Computed values

When Te substituting for Se in PbSe (space group Cmcm) (1 in 12) is calculated with LDA, the computed widest gap near the Fermi level is 0.652 eV and the computed gap between filled and empty levels is 0.652 eV. Experiment gives undoped PbSe (phase not stated) a band gap of 0.26 eV (298 K, direct, at L, optical absorption).
When an aluminum atom occupying a silicon lattice site (site 1 of 2) in ScSi2TaO8 (space group I-4m2) (16.7% Al) is calculated with HSEsol, the computed widest gap near the Fermi level is 4.307 eV, the computed gap between filled and empty levels is 0.440 eV, the net spin moment of the cell is 0.998 μB and the largest spin moment on one atom is 0.189 μB.
We ran PBEsol on a neutral strontium vacancy (14-fold site) in Sr11In3Al4 (space group Fm-3m) (36-atom cell) and found that its density of states within about 0.4 eV of the Fermi level is 0.732 states/eV per atom.
When an antimony atom occupying a germanium lattice site in Mn2IrGe (space group F-43m) (25% Sb) is calculated with PBEsol, the lattice constant a is 5.917 Å, the mean distance from the doped site to its 8 nearest neighbours is 2.624 Å and the change in volume per atom is 3.253 %.